| Formula | Symmetry | System | Theory | Formation energy [eV] |
|---|---|---|---|---|
| hafnium tantalum carbide (Hf5Ta2C7) | P-1 | neutral C vacancy (next to 3 Hf and 3 Ta), 28-atom supercell, referenced to the pure elements | PET-OMAD-S (machine-learned potential) | 1.5 |